Mo substituting for Ti (Mo<sub>Ti</sub>) in cubic O<sub>3</sub>SrTi (Pm-3m, #221) (1 in 8) was studied in DD-r2SCANH (remark: doubtful), where its net spin moment of the cell equals 0.500 μB and its largest spin moment on one atom equals 0.564 μB. C substituting for O (C<sub>O</sub>) (next to 2 Ni and 1 W) in monoclinic NiO<sub>4</sub>W (P2/c, #13) (1 in 16) was studied in GGA-PBEsol (remark: not the ground state), where its net spin moment of the cell equals 6 μB and its largest spin moment on one atom equals 1.477 μB. Within r²SCAN, Ti substituting for vanadium (Ti<sub>V</sub>) in rhombohedral N<sub>4</sub>VZr<sub>3</sub> (R-3m, #166) (1 in 4) (remark: doubtful) is found to have a net spin moment of the cell of 5.637 μB and a largest spin moment on one atom of 1.855 μB. Within r²SCAN, a neutral Br-site vacancy (V<sub>Br</sub>) in trigonal Br<sub>6</sub>InSnY (P312, #149) (27-atom cell) is found to have a net spin moment of the cell of 1 μB and a largest spin moment on one atom of 0.309 μB.